PBEsol predicts that Y₅Ga₄ (space group C2/m) has a DOS near EF (about ±0.4 eV) of 0.827 states/eV per atom. BLYP predicts that the point defect V(Sr)× in SrMg₃Cu (space group P2₁/m) (60-atom supercell) has a DOS near EF (about ±0.4 eV) of 0.536 states/eV per atom.